Compound & Symmetry & Method & Lattice parameter a [Å] & Lattice parameter b [Å] & Length of lattice vector c [Å] \\
\hline
BaCu3InS4 & Ama2 & r2SCAN & 10.56 & 10.76 & 6.684 \\